- densified vitreous SiO₂, one Kr atom, diffusion bottleneck of a single cell, in an Si8O8 ring, centered 1.69 Å from the closest atom of the guest-free glass, closest contact d(Kr–O) = 2.60 Å: r²SCAN+rVV10 (remark: not checked against measurements; the glass is a bond-switching model) permeation energy barrier ΔE_perm (top of the easiest pathway through the glass, with the free gas as zero) 2.79 eV, migration barrier from the lowest-energy site to the highest saddle point on the most favorable path through the glass 2.84 eV, ΔZPE (permeation barrier) 0.02 eV
- glassy TiO₂, one H2O molecule, at the bottleneck in one periodic cell, closest contact 1.59 Å between H of the gas and O of the glass, opening centred 2.04 Å from the nearest atom of the undisturbed structure: r²SCAN on r²SCAN+rVV10 geometries (remark: not checked against measurements; a learned potential made the glass; for the intact gas, which may also react with the glass; the gas only turns or shifts at the saddle; a lower path may be missing) permeation energy barrier ΔE_perm (top of the easiest pathway through the glass, with the free gas as zero) 1.69 eV, migration barrier from the lowest-energy site to the highest saddle point on the most favorable path through the glass 1.98 eV
- non-crystalline SiC hydrogenated to 42 at.% H (cell formula Si₄₀C₄₄H₆₀), one Ar atom: r²SCAN+rVV10 (remark: not checked against measurements; the glass is a bond-switching model; in some cells the top is approximate, as no saddle converged) permeation energy barrier ΔE_perm (top of the easiest pathway through the glass, with the free gas as zero), median value for 5 cells 2.21 eV, activation energy for permeation with ZPE correction (peak of the most favourable route through the glass, measured from the free gas, median across 5 cells) 2.24 eV, median diffusion barrier over 5 cells (highest point on the lowest-barrier path through the glass, relative to the lowest-energy site) 2.04 eV, ZPE-corrected diffusion barrier (highest point on the lowest-barrier path through the glass, relative to the most stable site, median of 5 cells) 2.04 eV
- organosilicate glass (SiCOH) with CH2 as a quarter of its bridges (modelled as Si32C16O48H32), one He atom, at one cell's bottleneck, in a ring of 7 Si, 1 C and 6 O atoms, centred 2.03 Å from the nearest atom of the undisturbed glass, closest contact He to O 2.25 Å: rev-vdW-DF2 on r²SCAN+rVV10 geometries (remark: not checked against measurements; the glass is a bond-switching model) permeation energy barrier ΔE_perm (top of the easiest pathway through the glass, with the free gas as zero) 0.43 eV, migration barrier from the lowest-energy site to the highest saddle point on the most favorable path through the glass 0.48 eV